DFT results

Sn2NbTa3Se12 [No. 1] was studied in MACE-MPA-0 (machine-learned potential) (remark: doubtful: it relaxed to a cell whose proportions differ from the given one's by over 8%; without LO-TO splitting), where its highest optical phonon frequency at Γ equals 242 cm-1. Pt4CaO8 [No. 166] was studied in DFT-r2SCAN, where its heat of formation equals -0.84 eV/atom. Al2Co [No. 225] was studied in HSE12s, where its density of electronic states g(E) within roughly 0.2 eV on either side of the Fermi level equals 0.471 states/eV per atom and its ⟨v_F⟩ equals 7.953 10⁵ m/s. Ga4LaCa [No. 216] was studied in MACE-MPA-0 (machine-learned potential), where its mean atomic volume equals 21.3 Å³/atom.